DFT results

With r2SCAN+D3(BJ), we obtain for S2SeSn2Te (space group No. 156) ([0001] axis strained uniaxially by -1%) a near-Fermi-level density of states (DOS, window half-width ≈ 0.4 eV) of 0.217 states/eV per atom. Calculations on GeSe3Sn2 (space group No. 164) (biaxially strained by -2.25% in the (0001) plane) with GGA-PBE yield an atomic volume of 25.4 Å^3/atom. Calculations on InTaS2Se2 (space group Pm) (+0.5% biaxial strain in the (100) plane) with PBE0 yield a theoretical band gap E_g of 1.31 eV. Calculations on HILi6S2 (space group No. 5) with MACE-MPA-0 (machine-learned potential) yield a formation enthalpy of -1.03 eV atom⁻¹. Calculations on AlBN2 (space group P3m1) (-2% biaxial strain in the (0001) plane) with GGA-PBEsol yield a strain component in the direction normal to (0001) of 0.590 %. With GGA-PBEsol, we obtain for Fe (space group No. 225) (biaxially strained by +3% in the (110) plane) (remark: doubtful) a strain component in the direction normal to (110) of -0.701 %. Calculations on Al2CdSe2Te2 (space group No. 40) (C2 configuration, 50% heteroatomic pairs) with PET-OMAD-S (machine-learned potential) yield an atomic volume of 28.6 Å^3/atom. Calculations on P2SnZn (space group No. 122) (at the lattice parameters of ZnGeP2) with GGA-PBE yield an electron effective mass of 0.33 m_e. With LDA, we obtain for AsB3O6 (space group No. 5) ([001] axis strained uniaxially by +2%) an electron effective mass of 1.30 m_e. Calculations on ordered W0.5Mo0.5Te2 (space group No. 187) (biaxially strained by -0.5% in the (0001) plane) with rev-vdW-DF2 yield an elastic strain energy of 0.615 meV per atom and a mean in-plane normal stress in the tension-positive convention of -0.747 GPa. With GGA-PBEsol, we obtain for a sheet of In2Te3 a near-Fermi-level density of states (DOS, window half-width ≈ 0.2 eV) of 0.402 states/eV per atom. Calculations on ordered Hf0.25Zr0.75O2 (space group No. 111) with AM05 yield an atomic volume of 11.1 Å^3/atom. With PET-OMAD-S (machine-learned potential), we obtain for CsKMgSe2 (space group No. 115) (remark: without LO-TO splitting) an ω_max(Γ) of 255 1/cm. With WC, we obtain for MgZnO2 (space group P-3m1) (+2.4% uniaxial strain along [11-20]) a theoretical band gap E_g of 1.84 eV. As measured, Mg0.5Zn0.5O (alloy) has a band gap of 4.5 eV (film). With GGA-PBEsol, we obtain for Al4CuRu (space group No. 65) a minimum optical phonon frequency ω_min at the Γ point (imaginary modes negative) of -62.18 1/cm. With MACE-MPA-0 (machine-learned potential), we obtain for Sn3Ge6Si (space group R3m) (-0.5% biaxial strain in the (0001) plane) an elastic strain energy of 0.456 meV per atom and a mean in-plane normal stress in the tension-positive convention of -0.562 GPa.